First-principles data

orthorhombic CaYO(BO3) (#62) was studied in r2SCAN, where its mean onsite force constant of the calcium atoms equals 139 N/m, its mean onsite force constant of the yttrium atoms equals 265 N/m, its mean onsite force constant of the boron atoms equals 598 N/m and its mean onsite force constant of the oxygen atoms equals 269 N/m.